When O-site Cl in amorphous In-Zn mixed oxide ([In]:[Zn] = 1:5) is calculated with HSE06 (relaxed in HSE06) (remark: a learned potential made the glass; not checked against measurements; the sites that gave a value needn't be typical; some of the neutral vacancies are shallow in r2SCAN, and may ionise in a larger cell), the standard deviation over sites of the Fermi level, counted upwards from the conduction band minimum, at which the ion takes two electrons and parts into a neutral O vacancy and a distant ion (charge +1) is 0.27 eV.